Simulation summary

compound; space group; case; method; remark; substitutional energy [eV]
F₅OSn₂; C2/m; Se dopant on an O site, 1 in 4; GGA-PBEsol; -; 3.39
As₂Ge₂Te₅; P3̄m1; Sn dopant on a Ge site, 1 in 8; MS0; doubtful: it includes the strain energy of another functional's geometry; -0.17
Hf₄SSe; P6̄m2; Mo dopant on a Hf site (3-fold site), 1 in 16; HSE; -; 2.50
MnCo2Al; Fm-3m; Fe substituting for Al, 1 in 8; GGA-PBEsol; -; 1.42
Fe₂La₃Sn₇; P2/m; Ba dopant on a La site (next to 4 Fe and 10 Sn), 1 in 6; WC; doubtful: it includes the strain energy of another functional's geometry; 0.41
BiInNi₂; P6̄m2; Sb dopant on a Bi site (site 1 of 2), 1 in 9; SevenNet-l3i5 (machine-learned potential); -; -0.70
BiSe₃Te₄Y₈; R3̄m; Br dopant on a Se site, 1 in 6; GGA-PBEsol; -; 1.53
strontium stannate; Imma; K dopant on a Sr site, 1 in 6; HSE; doubtful: it includes the strain energy of another functional's geometry; 5.74
CaO₄Ti₂; Cmcm; Ba dopant on a Ca site, 1 in 6; PET-OMat-S (machine-learned potential); -; 2.10
aluminum nitride; -; vanadium dopant on an Al site, 1 in 36; SOGGA; doubtful: it includes the strain energy of another functional's geometry; 2.60
L21 AlNbRu₂; -; Mn dopant on a Nb site, 1 in 8; GGA-PBEsol; -; 1.06
La₄Mg₃Y; P4/mmm; Lu dopant on an Y site, 1 in 4; AM05; doubtful: it includes the strain energy of another functional's geometry; 0.07
In₄SSe₃; -; Sb dopant on a Se site (site 3 of 3) in a sheet, 1 in 12; LDA; doubtful: it includes the strain energy of another functional's geometry; 2.18
Zr5Ti3N8; Cmm2; Ta substituting for Zr (site 1 of 4), 1 in 10; optPBE-vdW; doubtful: it includes the strain energy of another functional's geometry; 1.43
PtSe₂Te₂Zr; P3m1; Bi dopant on a Se site (next to 3 Zr), 1 in 8; rVV10; -; 2.03
Y2BiO2; I4/mmm; Hf substituting for Y, 1 in 10; PET-OMat-S (machine-learned potential); -; 0.94